Compound	Space group	Theory	Density of states N(E) averaged over approximately EF ± 0.4 eV [states/eV per atom]
CoCdSb₂S₂	Pm, #6	rev-vdW-DF2	0.329